First-principles data

near-interfacial V_O defect with one H atom added, a-SiO2 on a-InGaZnO4, model #2, 6.6 Å into the amorphous InGaZnO4 from interface 1 / DFT-r2SCAN (remark: one site in one model; the passivant doesn't stay bonded at the defect; includes a wider rearrangement of the stack; its depth differs with its charge; not checked against measurements) / energy required to remove the H atom to a free atom, with the Fermi level at the CBM of amorphous InGaZnO4: 4.36 eV
Al_In + H near the interface of amorphous HfO2 on amorphous In3GaZn2O8, 3.3 Å into the amorphous In3GaZn2O8 from interface 1 / DFT-HSE06 (remark: one site in one model; includes a wider rearrangement of the stack; its depth differs with its charge; not checked against measurements) / E_bind of H (isolated-atom reference, positive = stable against loss of the atom), EF at the amorphous In3GaZn2O8 VBM: 4.57 eV